Q: What does DD-r2SCAN give for a vacancy of Hf next to a vacancy of O in monoclinic HfO2 (space group P21/c) (on the O site with 3 Hf neighbours at a mean 2.08 Å, net spin 1 μB at charge +1 and 0 μB at charge 0) (remark: such values missed their lab check)?
A: The relaxation energy (charge +1, from the geometry of charge 0) is 1.60 eV, the Huang Rhys factor (charge +1, from the geometry of charge 0) is 66, the effective phonon energy (charge +1, along the +1/0 configuration coordinate) is 21 meV, the relaxation energy (charge 0, from the geometry of charge +1) is 1.70 eV, the Huang Rhys factor (charge 0, from the geometry of charge +1) is 54 and the effective phonon energy (charge 0, along the +1/0 configuration coordinate) is 28 meV.

Q: What does ωB97M-V/SMD//B3LYP-D4 give for the aqueous cleavage of the Si-O bond of SiF3-OAl(OH)2(H2O) (a cluster model of a silicate of Al) by water (3 further explicit waters, in pure water, associative path) (remark: this method missed its lab check; includes the metal's uptake of water; the metal may hold too few waters; forms with a further bridge, which can be much lower, were left out)?
A: The Gibbs energy of the product complex relative to the separated reactants (25 °C) is 0.8 kJ/mol.

Q: What does DFT-HSE06 give for oxygen-vacancy–sulfur complex near the interface of an amorphous SiO2 film on amorphous InGaZnO4 (3.3 Å from interface 1 on the amorphous InGaZnO4 side) (remark: one site in one model; shallow levels aren't counted; the passivant doesn't stay bonded at the defect; includes a wider rearrangement of the stack; a more oxidized form may be more stable)?
A: The stable charge with the Fermi level at the VBM of amorphous InGaZnO4 is 6 e and the stable charge with the Fermi level at the CBM of amorphous InGaZnO4 is 0.00 e.

Q: What does optB88-vdW//rev-vdW-DF2 give for the reaction Al(CH3)2Cl* → Al(CH3)2* + Cl* on Al/Sc-terminated Al3Sc(111) precovered with 8.6 CH3 per nm² (1.16 nm² cell) (remark: the same calculation in rev-vdW-DF2 missed its lab check on clean surfaces' barriers)?
A: The activation barrier from the adsorbed reactant is 1.45 eV and the energy of the transition state relative to the gas-phase reactant is 0.64 eV.

Task: estimate the harmonic transition-state theory on rev-vdW-DF2 result for the reaction Ti(C6H6)2* → Ti(cyclo[CCHCHCHCHCH])(C6H6)* + H* on Si-terminated C54-TiSi2(111) precovered with 13.2 H per nm² (periodic surface cell of 1.82 square nanometres) (remark: this method missed its lab check on clean surfaces' barriers; the surface itself rearranges; the layer rearranges into a lower form than its reference; the layer has a lower arrangement that the search missed; counts from the reactant's rearranged layer; the search may have missed a lower arrangement of the layer; may include a further rebuilding of the surface; may be too fast, as any rise to the separated fragments isn't counted).
Answer: log10 of the forward rate constant in s⁻¹ (200 °C) 3.7, log10 of the forward rate constant in s⁻¹ (300 °C) 5.2 and log10 of the forward rate constant in s⁻¹ (400 °C) 6.2

Q: What does DFT-r2SCAN give for a pair made of carbon at the oxygen position and tantalum at the hafnium position in ordered Hf0.5Zr0.5O2 (space group Pc) (polar orthorhombic phase, Hf and Zr in alternate (001) planes, charge +3, at a 3-fold site of O, C1 symmetry, local vibrational mode: the only one) (remark: its lab check passed, but had no case like this)?
A: The isotope shift of the harmonic wavenumber (¹³C in place of ¹²C at the defect's C) is -30.2 cm-1.

Q: What does HSE06 on r2SCAN geometries give for an O atom (bonded to 2 In and 2 Ga; to 2 In and 1 Ga without the defect; 2.93 Å from the defect) at an O vacancy with one H 2.6 Å away (charge -1; as H on metal; the missing O was bonded to 1 In, 1 Ga and 1 Zn; the metals nearest to the vacant site are In at 1.5 Å, Ga at 1.6 Å, Ga at 2.6 Å, Ga at 3.5 Å and Ga at 3.6 Å) in am-InGaZnO4 (remark: such values missed their lab check; a learned potential made the glass; the structure isn't a minimum in HSE06; metals trap two of the electrons, and in HSE06 such forms are almost never as stable as charge +1)?
A: The quadrupole coupling C_Q of ¹⁷O is 3.45 MHz.

Task: estimate the r2SCAN+rVV10 result for WZ Al0.86Sc0.14N(0001) between W-terminated WN(0001) plates with no voltage across them (film thickness: 8 cation planes, alloy order: zigzag minority-cation chains, electrodes: NiAs-type WN strained to the film, interfaces: abrupt, single domain) (remark: not checked against measurements).
Answer: out-of-plane electric field in the film (negative if it opposes the polarization) 4.3 MV/cm

Task: estimate the DFT-HSE06 result for V_O near the interface of orthorhombic HfO2 with its (100) face on amorphous Al2O3 (orthorhombic HfO2, 5.9 Å from interface 1, Hf CN = 3) (remark: one site in one model; a metastable level; this method missed its lab check).
Answer: transition level above valence band of amorphous Al2O3 (0/-1) 5.04 eV, transition level below conduction band of amorphous Al2O3 (0/-1) 0.40 eV, transition level above valence band of orthorhombic HfO2 (-1/-2) 5.14 eV, transition level below conduction band of orthorhombic HfO2 (-1/-2) 0.90 eV, transition level above valence band of amorphous Al2O3 (-1/-2) 4.87 eV and transition level below conduction band of amorphous Al2O3 (-1/-2) 0.57 eV

Task: estimate the ωB97M-V//ωB97X-D3(BJ) result for the gas-phase dissociation TePhCl⁺ → TeCl⁺ + Ph (remark: not checked against measurements).
Answer: dissociation energy at 0 K 3.63 eV

Q: What does r2SCAN with HSE06 band edges give for interstitial potassium in zinc-blende CdS (space group F-43m) (with the chemical potential of potassium at 0 eV with respect to the elemental reference phase) (remark: a lower state may be missing; not checked against measurements)?
A: The formation energy with Fermi level at valence band top (charge +1) is -1.25 eV and the formation energy with Fermi level in mid gap is -0.20 eV.

Q: What does HSE06 on r2SCAN geometries give for a Ga atom (bonded to 5 O; to 4 O without the defect; 2.51 Å from the defect) at interstitial H (charge -1; as a hydroxyl; nearest metals Ga at 2.5 Å, Ga at 2.5 Å, Ga at 2.5 Å, Ga at 2.6 Å and In at 2.8 Å) in a-InGaO (In:Ga = 1:2) (remark: such values missed their lab check; a learned potential made the glass; metals trap two of the electrons, and in HSE06 such forms are almost never as stable as charge +1; includes a lasting rearrangement of the glass)?
A: The quadrupole coupling C_Q of ⁷¹Ga is 22.8 MHz.

Q: What does HISS give for V_Si near the fully strained Si0.5Ge0.5/Si(001) heterointerface (2.1 Å from interface 1 on the Si0.5Ge0.5 side, at a site with 1 Ge and 3 Si nearest neighbours) (remark: one site in one model; the same calculation in HSE06 missed its lab check)?
A: The transition level above valence band of Si0.5Ge0.5 (0/-1) is 0.49 eV and the transition level above valence band of Si0.5Ge0.5 (-1/-2) is 0.91 eV.

Q: What does HSE06 ΔSCF on r2SCAN+rVV10 geometries give for an Al atom (bonded to 2 C and 2 Cl) of intact adsorbed [AlMe2Cl]2 on α-cristobalite SiO2(101) with 4.9 single silanols per nm² (coverage 0.61 per nm²) (remark: not checked against measurements; partly dissociated, with a bond stretched by over 18%)?
A: The core-level Al 2p3/2 binding-energy shift (relative to Al bonded to 2 C and 2 Cl in gaseous [AlMe2Cl]2) is -0.84 eV.

Task: estimate the DD-PBE0 on HSE06 geometries result for a pair made of calcium at the gallium position and chlorine at the oxygen position in β-Ga2O3 (space group C2/m) (charge +1, spin 1/2, on the O site with 3 Ga at a mean 1.91 Å and the Ga site with 6 O at a mean 2.00 Å, about C1 symmetry, nucleus: Ga with 4 O at 1.81 to 1.91 Å, 1.91 Å from the atom with the most spin) (remark: the isotropic part lacks core polarization).
Answer: isotropic ⁶⁹Ga hyperfine coupling a -79.8 MHz and axial ⁶⁹Ga hyperfine coupling b (A∥ = a + 2b) 2.22 MHz

Q: What does HSE06 ΔSCF on r2SCAN geometries give for the nearest metal to an H on metal at an O vacancy holding two H (charge 0) in amorphous indium gallium zinc oxide with an atomic ratio of In:Ga:Zn = 2:3:1 (remark: not checked against measurements; a learned potential made the glass; some sites include a lasting rearrangement of the glass)?
A: The core-level Ga 2p binding-energy shift (relative to its element's mean in the defect-free film, mean over 9 sites where that is Ga) is -0.22 eV, the core-level Ga 2p binding-energy shift (relative to its element's mean in the defect-free film, lowest of 9 sites where that is Ga) is -0.60 eV, the core-level Ga 2p binding-energy shift (relative to its element's mean in the defect-free film, highest of 9 sites where that is Ga) is 0.10 eV, the scatter (1σ) of the core-level Ga 2p binding-energy shift (over 9 sites where that is Ga) is 0.22 eV, the core-level In 3d binding-energy shift (relative to its element's mean in the defect-free film, mean over 5 sites where that is In) is 0.03 eV and the core-level In 3d binding-energy shift (relative to its element's mean in the defect-free film, lowest of 5 sites where that is In) is -0.15 eV.

Task: estimate the optB88-vdW//rev-vdW-DF2 result for the reaction CH3CNCH2* → CH3C* + CH2N* on Al/Cu-terminated θ-CuAl2(101) (remark: the same calculation in rev-vdW-DF2 missed its lab check).
Answer: activation barrier from the adsorbed reactant 1.32 eV

Q: What does r2SCAN + T-matrix and Boltzmann transport give for Na on Ge's site in diamond-cubic Ge (space group Fd-3m) (charge -3, Na relaxed off the site, like an interstitial beside a vacancy, no free-carrier scattering) (remark: this method missed its lab check on dopants that give free carriers; rough, as an atom is too loosely held to be harmonic)?
A: The lattice thermal conductivity at 300 K (1e17 defects/cm³) is 60.2 W/(m K), the lattice thermal conductivity at 300 K (1e18 defects/cm³) is 58.4 W/(m K), the lattice thermal conductivity at 300 K (1e19 defects/cm³) is 47.9 W/(m K) and the lattice thermal conductivity at 300 K (1e20 defects/cm³) is 24.1 W/(m K).

Task: estimate the PBEsol on HSE06 geometries result for a pair made of zinc at the gallium position and zinc at the gallium position in GaP (charge -1, spin 1/2, about C2v symmetry, nucleus: Ga with 4 P at 2.32 to 2.37 Å, 2.32 Å from the atom with the most spin, mean of 2 alike) (remark: probably depends on the cell's size).
Answer: net spin on the atom (in its Voronoi cell) 0.002 electrons

Q: What does binary-encounter-Bethe (BEB) theory on G0W0 levels//ωB97X-D3(BJ) give for gaseous CCl2BrI (name: bromodichloroiodomethane) (remark: not checked against measurements)?
A: The total electron-impact ionization cross section at 100 eV is 16.9 Å², the total electron-impact ionization cross section at 200 eV is 12.7 Å², the total electron-impact ionization cross section at 500 eV is 7.16 Å² and the total electron-impact ionization cross section at 1000 eV is 4.26 Å².

Q: What does HISS give for V_O near the interface of orthorhombic Hf0.5Zr0.5O2 with its (100) face on amorphous Al2O3 (3-coordinated site (all Al) in amorphous Al2O3, 4.2 Å away from interface 1) (remark: one site in one model; not converged with the cell's size; a lower structure may be missing; the same calculation in HSE06 missed its lab check)?
A: The effective correlation energy U (charge +1) is -0.12 eV.

Q: What does PBEsol at r2SCAN's lattice give for a pair made of gallium at the zinc position and nitrogen at the oxygen position in ZnO (charge 0, Cs symmetry, local vibrational mode: the 3rd highest of 4, mainly a stretch of Zn-N) (remark: its lab check passed, but had no case like this; may lie within the host's longitudinal optical band)?
A: The harmonic wavenumber is 584 cm-1.

Task: estimate the RPBE result for Sb_4 on clean RuAl(110) (lowest-energy geometry found, no chemical reaction with the support) (remark: the same calculation in r2SCAN+rVV10 missed its lab check).
Answer: binding energy per atom against isolated adatoms (positive if bound) 0.02 eV, energy to detach one atom as an isolated adatom 0.09 eV, binding energy per atom against free atoms (positive if bound) 3.62 eV and energy to split into adsorbed clusters of 2 and 2 atoms 0.01 eV

Q: What does PBEsol ΔSCF on r2SCAN+rVV10 geometries give for a surface Pt atom (bonded to 9 Pt, and to C and W of the adsorbate; 0.2 Å above the adsorbate-free surface's top heavy atom) beside the adsorbed product of the step W(CO)5* → W(CO)4* + CO* (earlier: W(CO)6 dissociates at its bond to CO) on uncovered (111) face of platinum (adsorption density 0.94 nm⁻²) (remark: its lab check passed, but had no case like this; the program warned about the relaxation's electronic state; the product may have lower forms)?
A: The core-level Pt 4f7/2 binding energy (from the Fermi level, calibrated to one measured line) is 71.08 eV and the core-level Pt 4f7/2 binding-energy shift (relative to the substrate's own line) is 0.01 eV.